{"formula": "CH₃CH₂I* dissociation to C₂H₅* + I* on (CH₃)₃CN/Mo(110) with 2.9 (CH₃)₃CN species/nm²", "case": "supercell area of 1.75 nm²", "xc": "RPBE//rev-vdW-DF2", "remark": "any barrier to entering the layer is left out", "energy of the transition state relative to the gas-phase reactant [eV]": 1.07}